DFT results

amorphous ternary oxide containing indium and zinc in a mole ratio of 1 to 1, In atom (neighbours O at 2.14, 2.15, 2.21, 2.24, 2.28 and 2.31 Å; nearest metal Zn at 3.14 Å; 2.59 Å from the defect) at interstitial H (charge +1; as a hydroxyl; nearest metals Zn at 2.5 Å, In at 2.6 Å, In at 2.6 Å, Zn at 2.6 Å and Zn at 2.9 Å) by r2SCAN ΔSCF (remark: not checked against measurements; a learned potential made the glass; includes a lasting rearrangement of the glass; without the cell's charged background, about 0.2 eV higher per unit of positive charge) → indium 3d core-level binding energy minus its mean value in the film without defects 0.40 eV
gas-phase dissociative electron attachment e⁻ + Al(OMe)2 → Al(OMe) + OCH3⁻ by CCSD(T)//ωB97X-D3(BJ) (remark: not checked against measurements) → reaction threshold energy from thermochemistry at 0 K 1.19 eV
corundum-type Ga$_{2}$O$_{3}$, hafnium substitutional on gallium, charge +1, no free-carrier scattering, 1e20 defects/cm³ by HSE06 (partly with r2SCAN force constants) + T-matrix and Boltzmann transport (remark: the same calculation in r2SCAN missed its lab check on dopants that give free carriers; the defect's scattering is probably a little low) → average phonon-defect scattering rate at 1.5 THz due to force-constant changes only 0.37 ns⁻¹, average phonon-defect scattering rate at 2 THz due to force-constant changes only 1.4 ns⁻¹, average phonon-defect scattering rate at 3 THz due to force-constant changes only 11 ns⁻¹, average phonon-defect scattering rate at 4 THz due to force-constant changes only 43 ns⁻¹, average phonon-defect scattering rate at 6 THz due to force-constant changes only 24 ns⁻¹, average phonon-defect scattering rate at 8 THz due to force-constant changes only 81 ns⁻¹
gaseous Ta(allyl)Cl4⁻, doublet, anion of: (allyl)tetrachlorotantalum by ωB97X-D3(BJ) → minimum Hirshfeld spin population on any Cl atom 0.02, maximum Hirshfeld atomic spin population for Cl 0.06
bare Ru(0001) surface versus an amorphous Si$_{3}$N$_{4}$ surface with 4.3 NH$_{2}$ per nm² and 4.3 NH per nm², initial uptake of bis(ethylcyclopentadienyl)ruthenium after the inhibitor aniline (100 Pa; a layer with a one-molecule gap in each cell wherever it stays), precursor at 10 Pa by transition-state theory on r2SCAN+rVV10 (no better than guessing on published processes) (remark: this method missed its lab check on sticking probabilities; first steps on ideal surfaces, not a film's selectivity; one patch of a glass that a learned potential made; the slab has a lower form; this approach missed its lab check on selectivity; uptake on Ru(0001) may be too high; uptake on Si3N4 is rough) → orders of magnitude by which uptake on Ru(0001) is faster than on Si$_{3}$N$_{4}$ at 150 °C 24.2, orders of magnitude by which uptake on Ru(0001) is faster than on Si$_{3}$N$_{4}$ at 250 °C 20.6, orders of magnitude by which uptake on Ru(0001) is faster than on Si$_{3}$N$_{4}$ at 350 °C 18.1
alpha-quartz SiO2 (P3221), Mg on Si's site next to N on O's site, charge +2, spin 1/2, about C1 symmetry, nucleus: Si with 4 O at 1.60 to 1.69 Å, 2.65 Å from the atom with the most spin by HSE06 → Voronoi atomic spin population ρ 0.023 electrons, PAW-sphere s spin population of the atom 0.009 electrons, N$_{p}$↑ − N$_{p}$↓ in the atom's PAW sphere 0.015 electrons, integrated d spin density inside the atomic PAW sphere 0.004 electrons
amorphous In-Ga-Zn oxide (In:Ga:Zn = 4:2:3), O atom (neighbours Ga at 1.89 Å (which has 4 O), Ga at 1.92 Å (5 O), In at 2.29 Å (5 O), In at 2.30 Å (6 O)), defect-free, quenched sample 1, 1 eV broadening, energy scale calibrated to ZnO's measured peak by r2SCAN with a full core hole (remark: such values missed their lab check; a learned potential made the glass) → O K-edge absorption onset at a cross section of 0.25 Mb 532.52 eV, O K-edge XAS intensity-weighted average energy (IWAE, 528–548 eV) 538.41 eV, O K-edge XANES peak energy (peak 1 of 3) 534.3 eV, energy of the 2nd of 3 peaks in the O K-edge XANES 537.4 eV, hν at O K-edge XAS peak 3 of 3 539.7 eV
HF$_{2}$⁻-induced rupture of the Ge–Ge bond in the model SiGe cluster Ge(SiH$_{3}$)$_{2}$(OH)-GeH$_{3}$ in water, 3 further explicit waters, etchant at 1 mol/L, direct path with no adduct by ωB97M-V/C-PCM//B3LYP-D4 (remark: this method missed its lab check) → complexation free energy at 25 °C (reactant complex minus separated reactants) 30.3 kJ mol⁻¹, free energy of TS1 (forming Ge-F, breaking Ge-Ge) relative to isolated reactants at 25 °C 116.8 kJ mol⁻¹, Gibbs energy of the first intermediate relative to the separated reactants (with the bond broken and a new group on the center, 25 °C) 115.5 kJ/mol, G(TS2) − G(separated reactants) at 25 °C (TS2: Ge–F formation + 2 H transfers) 137.0 kJ mol⁻¹, G$_{rel}$ of intermediate 2 after bond scission and attachment of a new group to the center (25 °C, reference: separated reactants) 127.0 kJ mol⁻¹, Gibbs energy ΔG of the post-reactive complex relative to the reactants at infinite separation (25 °C) 12.0 kJ mol⁻¹
isolated neutral Ba–Ta atom pair, lowest electronic state found, relative to the separate atoms by scalar-relativistic r2SCAN (remark: not checked against measurements) → interaction potential at an internuclear distance of 0.4 Å 8599.8 eV, interaction potential at an internuclear distance of 0.45 Å 5939.6 eV, interaction potential at an internuclear distance of 0.5 Å 4247.0 eV, interaction potential at an internuclear distance of 0.6 Å 2325.8 eV, interaction potential at an internuclear distance of 0.7 Å 1331.3 eV, interaction potential at an internuclear distance of 0.8 Å 790.1 eV
AlI on Cu(111) by r2SCAN+rVV10//rev-vdW-DF2 (remark: the same calculation in rev-vdW-DF2 missed its lab check on binding energies) → adsorption free energy in the harmonic approximation at 200 °C and 10 Pa -1.50 eV, adsorption free energy in the harmonic approximation at 300 °C and 10 Pa -1.26 eV, adsorption free energy in the harmonic approximation at 400 °C and 10 Pa -1.02 eV
gas-phase electron–Si$_{2}$HCl$_{5}$ collision process yielding the Si(SiCl$_{3}$)Cl$_{2}$⁺ fragment ion, a neutral H atom and 2 free electrons, parent molecule: pentachlorodisilane by PBE0-D3(BJ)//ωB97X-D3(BJ) (remark: not checked against measurements) → reaction threshold energy from thermochemistry at 0 K 11.14 eV
Ir(111), with a quarter layer of O in fcc hollows (2×2), surface Ir atom (bonded to 9 Ir, and to N of the adsorbate; 1.2 Å below the adsorbate-free surface's top heavy atom) beside reacted pyridine (split into C5H4N (on Ir and O) and H (on Ir)), coverage 0.98 per nm² by r2SCAN ΔSCF on r2SCAN+rVV10 geometries (remark: its lab check passed, but had no case like this; other products may be lower) → binding energy E$_{b}$ of the iridium 4f7/2 level with respect to the Fermi energy after calibration to one experimental line 60.59 eV, Ir 4f7/2 CLS relative to the substrate component -0.22 eV, ΔBE_initial(Ir 4f7/2) vs. substrate peak -0.33 eV, core-hole screening contribution to the Ir 4f7/2 BE shift relative to the substrate signal 0.11 eV